Calculated properties

- Cu3Ag2In intermetallic [C2]: DFT-PBEsol formation enthalpy 0.04 eV per atom